DFT results

Within PBEsol, orthorhombic Mo3Ga3B [Imm2, orthorhombic] (remark: doubtful: the cell and its end members may not have kept one structure) is found to have an energy of mixing ΔE_mix (reference states: Mo3B4 and Mo3Ga4, both in space group Immm) of 250.6 meV/atom.
orthorhombic Mo3GaB3 [Imm2, orthorhombic] was studied in HSE12s (remark: doubtful: it includes the strain energy of another functional's geometry), where its energy of mixing ΔE_mix (reference states: Mo3B4 and Mo3Ga4, both in space group Immm) equals 21.14 meV/atom.